Simulation summary

Within DFT-PBEsol, a Rh-for-Ge substitution in Ge2N2O (space group Cm) (1 in 12) (remark: doubtful: it relaxed to a cell whose proportions differ from the given one's by over 8%) is found to have a net spin magnetic moment per cell of 1 μB and a highest spin moment of any atom of 0.432 μB.
Ca substituting for Ga in Ga2S2Te (space group I41md) (25% Ca) was studied in DFT-PBEsol, where its net spin magnetic moment per cell equals 1 μB and its highest spin moment of any atom equals 0.284 μB.
Co substituting for Mn (site 1 of 2) in Mn2FeNi (space group I-4m2) (1 in 16) was studied in DFT-r2SCAN (remark: doubtful: a reported test of magnetic order or of stability may not show what is said of it), where its net spin magnetic moment per cell equals 84.68 μB and its highest spin moment of any atom equals 3.718 μB.
A Lu-for-Ca substitution in matlockite-type calcium hydride chloride (1 in 8) was studied in DFT-PBEsol (remark: doubtful: the moment doesn't fit the electron count, so bands are partly filled on this k-mesh), where its net spin magnetic moment per cell equals 0.703 μB and its highest spin moment of any atom equals 0.101 μB.
A neutral Pr monovacancy in Sr2PrSbO6 (space group P2_1/c) (40-atom cell) was studied in PBEsol+SOC (remark: doubtful), where its net spin magnetic moment per cell equals 2.85 μB, its highest spin moment of any atom equals 1.060 μB and its highest atom-resolved orbital moment mL in absolute value equals 0.650 μB.
A Hf-for-W substitution in scheelite-type strontium tungsten oxide (12.5% Hf) was studied in r2SCAN+rVV10, where its net spin magnetic moment per cell equals 2 μB and its highest spin moment of any atom equals 0.403 μB.
Within r2SCAN+D3(BJ)-ATM, neutral Te on the Mo site in WMoS3Te (space group R3m) (54-atom cell) is found to have a net spin magnetic moment per cell of 1.995 μB and a highest spin moment of any atom of 0.200 μB.
Ga substituting for Si in Co3Al3Si (space group R-3m) (1 in 4) was studied in DFT-r2SCAN (remark: doubtful), where its net spin magnetic moment per cell equals 5.113 μB.
A neutral U monovacancy in UNiO4 (space group Imma) (24-atom cell) was studied in TASK (remark: doubtful: the moment doesn't fit the electron count, so bands are partly filled on this k-mesh), where its net spin magnetic moment per cell equals 4.602 μB and its highest spin moment of any atom equals 1.025 μB.
Ge substituting for Al in Fr2TlAlF6 (space group Fm-3m) (14.3% Ge) was studied in DFT-PBEsol, where its net spin magnetic moment per cell equals 1 μB and its highest spin moment of any atom equals 0.257 μB.
La-438 (space group I4/mmm) was studied in DFT-HSE06, where its net spin magnetic moment per cell equals 4 μB and its highest spin moment of any atom equals 0.819 μB.
An Al-for-Sn substitution (site 1 of 2) in Sn2Ge9Si (space group P3m1) (1 in 8) was studied in DFT (LDA) (remark: doubtful), where its net spin magnetic moment per cell equals 0.000 μB and its highest spin moment of any atom equals 0.000 μB.
Within DFT (LDA), a Pb-for-Al substitution (4-fold site) in Al4TiO8 (space group C2/m) (1 in 12) is found to have a net spin magnetic moment per cell of 1 μB and a highest spin moment of any atom of 0.445 μB.
A Cu-for-Mg substitution in K2Mg2AsBi (space group P4mm) (1 in 8) was studied in DFT-HSE06 (remark: doubtful), where its net spin magnetic moment per cell equals 0.000 μB and its highest spin moment of any atom equals 0.000 μB.
An Au-for-Ge substitution in nickel orthogermanate (space group Fd-3m) (1 in 4) was studied in LDA+U (remark: doubtful), where its net spin magnetic moment per cell equals 13 μB and its highest spin moment of any atom equals 1.695 μB.
A Na-for-Se substitution (site 2 of 2) in epsilon-indium(II) selenide (space group P-6m2) (1 in 16) was studied in DFT (LDA) (remark: doubtful), where its net spin magnetic moment per cell equals 0.413 μB and its highest spin moment of any atom equals 0.022 μB.
Within DFT-r2SCAN, Mo substituting for Fe in LiLa2FeO6 (space group R-3) (1 in 4) (remark: not the ground state) is found to have a net spin magnetic moment per cell of 8 μB and a highest spin moment of any atom of 2.305 μB.
A neutral H monovacancy (6-fold site) in La2PoH4 (space group R-3m) (49-atom cell) was studied in r2SCAN+D3(BJ)-ATM, where its net spin magnetic moment per cell equals 1 μB and its highest spin moment of any atom equals 0.057 μB.
A Ni-for-Ge substitution in phenacite-type trigermanium tetranitride (4.17% Ni) was studied in DFT-PBEsol, where its net spin magnetic moment per cell equals 3.999 μB and its highest spin moment of any atom equals 1.709 μB.
Within DFT (LDA), a Li-for-Si substitution (site 4 of 8) in 24R-carborundum (12.5% Li) (remark: doubtful: the moment doesn't fit the electron count, so bands are partly filled on this k-mesh) is found to have a net spin magnetic moment per cell of 0.527 μB and a highest spin moment of any atom of 0.216 μB.
A Mg-for-Ge substitution in orthorhombic copper metagermanate (1 in 6) was studied in DFT-r2SCAN (remark: not the ground state), where its net spin magnetic moment per cell equals 4 μB and its highest spin moment of any atom equals 0.673 μB.
A Ge-for-Al substitution in La2FeAlO6 (space group C2/m) (1 in 4) was studied in DFT-r2SCAN (remark: not the ground state), where its net spin magnetic moment per cell equals 19 μB and its highest spin moment of any atom equals 3.955 μB.
An Y-for-Ca substitution in SrCaPI (space group R3m) (1 in 7) was studied in WC (remark: doubtful), where its net spin magnetic moment per cell equals 0.008 μB and its highest spin moment of any atom equals 0.001 μB.
Within r2SCAN+D3(BJ), Mg substituting for Ni in O1-NiO2 (space group P-3m1) (1 in 9) is found to have a net spin magnetic moment per cell of 2 μB and a highest spin moment of any atom of 0.269 μB.